[vdW-DF2] Br4Cl2Cs3Rb3 in C2, #5: ΔE_mix vs. Immm Cs3ClBr2 and Immm Rb3ClBr2 = 4.984 meV atom⁻¹